{"compound": "oxygen interstitial in melt-quenched amorphous InGaZnO4 (3 K/ps)", "system": "at a site where it rests at charge 0 as a peroxide ion, with O bonded to Ga at 2.02 Å, In at 2.22 Å, and O bonded to In at 2.16 Å, In at 2.24 Å", "method": "HSE06 (relaxed in HSE06)", "remark": "a learned potential made the glass; not checked against measurements, and a related check on crystals missed; the RPA puts such levels lower in energy; one site in one model", "transition level below conduction band (0/-2) [eV]": 1.05}